First-principles data

We ran TM on BaCaZnAs₂ (space group Cmc2₁, No. 36) (remark: doubtful: it includes the strain energy of another functional's geometry) and found that its formation energy is -1.02 eV per atom. We ran r²SCAN on the neutral calcium self-interstitial (Caᵢ) in CaMgCu₂P₂ (space group P-3m1, No. 164) (24-atom supercell, referenced to the pure elements) and found that its formation energy is 2.39 eV.